DFT results

Crystal & Space group & Case & Method & Remark & Result \\
\hline
TiW3 & R-3m & Re substituting for W, 1 in 24 & DFT-r2SCAN & - & density of states within about 0.4 eV of the Fermi level 0.762 states/eV per atom \\
Hf3Rh2CuGaAl2 & Cm & Sn substituting for Al, 1 in 6 & DFT-r2SCAN & doubtful: the average over energy may be far from the value at the Fermi level itself, and can even change the other way & density of states within about 0.4 eV of the Fermi level 0.316 states/eV per atom \\
NbWSi3C5 & P3m1 & neutral C vacancy (site 3 of 5), 40-atom cell & r2SCAN+SOC & - & density of states within about 0.4 eV of the Fermi level 0.316 states/eV per atom \\
Ti6IrGe2 & P-62m & neutral Ti vacancy (13-fold site), 27-atom cell & DFT-PBEsol & - & density of states within about 0.4 eV of the Fermi level 1.082 states/eV per atom \\
BaMg6Ag2 & P4/mmm & neutral Ag vacancy, 36-atom cell & mBEEF & - & density of states within about 0.4 eV of the Fermi level 0.494 states/eV per atom \\
TiTa2Si2 & P4/mbm & Sb substituting for Si, 1 in 12 & vdW-DF-cx & - & density of states within about 0.4 eV of the Fermi level 0.444 states/eV per atom \\
Fe2ZnGa & P4/mmm & - & DFT-r2SCAN & - & density of states within about 0.4 eV of the Fermi level 0.520 states/eV per atom; spin polarisation near the Fermi level -35.11 %; largest spin moment on one atom 2.734 μB \\
Ni4Au2Sn7 & C2/m & - & r2SCAN+rVV10 & - & density of states within about 0.4 eV of the Fermi level 0.344 states/eV per atom \\